Simulation summary

Crystal & Space group & Method & Remark & Bulk/shear modulus ratio & Compressional wave velocity [km/s] & S-wave velocity VS [km/s] & Average sound velocity [km/s] & Debye temperature [K] & κL,min [W/(m K)] \\
\hline
rhombohedral BiMgMn2O6 & R3, No. 146 & r2SCAN+U & metallic, and in good metals electrons carry most of the heat & 3.92 & 5.65 & 2.47 & 2.78 & 374 & 1.2 \\
La2IrB10 & Pbam & r2SCAN & metallic, and in good metals electrons carry most of the heat & 1.28 & 7.67 & 4.75 & 5.24 & 703 & 1.9 \\